Calculations on a (111)-oriented EuPdH3 surface (Pm-3m, cubic) (outermost layer EuH3, subsurface Pd) with r2SCAN yield an electron work function of 1.90 eV. With r2SCAN, we obtain for a (103)-oriented Hf2Cd surface (I4/mmm, tetragonal) (outermost layer Hf2Cd, subsurface Hf2Cd) an electron work function of 4.34 eV. With r2SCAN, we obtain for a (010)-oriented Ti3SiN surface (Cmcm, orthorhombic) (outermost layer Si, subsurface 2 Ti) an electron work function of 4.80 eV. With r2SCAN, we obtain for a (100)-oriented YPdGe surface (Imm2, orthorhombic) (outermost layer YPdGe, subsurface YPdGe) an electron work function of 4.01 eV. With r2SCAN, we obtain for a (111)-oriented Sr4Ti4O11 surface (Amm2, orthorhombic) (outermost layer 2 Ti, subsurface Sr2O6) an electron work function of 3.13 eV. With r2SCAN, we obtain for a (110)-oriented Ba4Y2Cu5FeO14 surface (Cmmm, orthorhombic) (outermost layer a half-occupied layer of Ba, subsurface CuO and O) an electron work function of 3.78 eV. Calculations on a (111)-oriented double perovskite Ba2LuIrO6 surface (outermost layer BaO3, subsurface Ir) with r2SCAN yield an electron work function of 4.15 eV. With r2SCAN, we obtain for a (110)-oriented EuB6 surface (Pm-3m, cubic) (outermost layer 2 B, subsurface 2 B) an electron work function of 5.34 eV. Experimentally, EuB6 (Pm-3m) has a work function of 4.9 eV (probably apparent work function, thermionic emission).